Q: What does r²SCAN give for Cs2NaAu3(CN)6 in No. 194?
A: The m* of holes parallel to the (001) plane is 1.0 mₑ.

Task: estimate the r²SCAN result for SrMgZn2 in P63/mmc.
Answer: unscreened Drude plasma energy 4.89 eV, minimum Drude plasma frequency over polarization directions 3.89 eV, lowest-energy plasmon 9.82 eV, plasmonic quality factor −ε1/ε2 at 633 nm 0.94, solar absorptance αs (opaque) 34 % and VLT (10 nm film) 43 %

Task: estimate the r²SCAN result for Ho5Tl3 in No. 193.
Answer: ρλ product along the least favorable axis 36.9 ×10⁻¹⁶ Ω m²

Q: What does r²SCAN give for ZrTaOs in No. 74?
A: The interband part of Im ε(ω) at a photon energy of 0.5 eV is 24, the interband part of Im ε(ω) at a photon energy of 0.75 eV is 34, the interband part of Im ε(ω) at a photon energy of 1 eV is 42, the interband part of Im ε(ω) at a photon energy of 1.25 eV is 38, the interband part of Im ε(ω) at a photon energy of 1.5 eV is 37 and the interband part of Im ε(ω) at a photon energy of 2 eV is 26.

Task: estimate the r²SCAN+rVV10 result for Tl3TmY2S6 in No. 12 (remark: 4f levels left out).
Answer: hull distance 1 meV per atom, density 6.26 g/cm³ and formation energy per atom including spin-orbit coupling -1.705 eV atom⁻¹

Q: What does r²SCAN give for GdRu2SiP in No. 107?
A: The Fermi-level density of states is 0.32 per eV per atom.

Task: estimate the r²SCAN result for Ba2LaAg6 in P6/mmm.
Answer: absorption cross section per particle volume (C_abs/V) for a small sphere immersed in water, 400 to 700 nm 35 μm²/μm³ and absorption cross section per particle volume (C_abs/V) for a small sphere immersed in water, 700 to 1350 nm 7.1 μm²/μm³

Task: estimate the r²SCAN result for Na2Ba6Si4O15 in No. 14.
Answer: energy offset between the first and second valence bands 0.00 eV

Task: estimate the r²SCAN result for Eu2Co2GeC in No. 71.
Answer: average QTAIM atomic volume of Eu 20.2 Å^3, average QTAIM atomic volume of Co 16.2 Å^3, average QTAIM atomic volume of Ge 23.7 Å^3 and average QTAIM atomic volume of C 13.6 Å^3

Task: estimate the r²SCAN shifted to the HSE06 gap result for Na3Ag3CuF8 in No. 12.
Answer: lowest photon energy with direct absorption coefficient α_dir ≥ 1 μm⁻¹ 3.54 eV, calculated absorption onset relative to the band gap 0.04 eV, lowest photon energy with direct absorption coefficient α_dir ≥ 10 μm⁻¹ 6.84 eV, α at 589 nm (direct transitions only) 0.00 per μm and η_max of an ideal 0.5 μm thick solar cell (direct transitions only) 0.4 %

Task: estimate the r²SCAN+U result for Ag3Mn4ZrO12 in No. 204.
Answer: mean Bader effective charge QB of Ag 0.97 e, mean Bader effective charge QB of Mn 1.94 e, mean Bader effective charge QB of Zr 2.65 e and mean Bader effective charge QB of O -1.11 e

Q: What does r²SCAN give for SrAu6Si2 in No. 123?
A: The R(450 nm) is 53 %, the R(550 nm) is 58 %, the R(633 nm) is 60 % and the R(650 nm) is 61 %.

Q: What does r²SCAN+rVV10 shifted to the HSE06 gap give for C20H28N4NiO14 in No. 2?
A: The n(0) is 1.71, the clamped-ion dielectric permittivity ε(∞) is 2.93, the index of refraction at 589 nm is 1.75, the optical birefringence (λ → ∞) is 0.328, the refractive-index anisotropy at 589 nm is 0.362 and the Abbe number is 29.

Q: What does r²SCAN give for Zr2CuGa3 in No. 194?
A: The average volume per atom is 16.4 Å³ per atom.

Q: What does r²SCAN give for Sc6Ni5Ru in No. 65?
A: The mean Bader effective charge QB of Sc is 1.49 e, the mean Bader effective charge QB of Ni is -1.42 e and the mean Bader effective charge QB of Ru is -1.84 e.

Q: What does r²SCAN give for MnNi15Sn4 in No. 123?
A: The site-resolved magnetic moment (Mn) is 3.60 μB.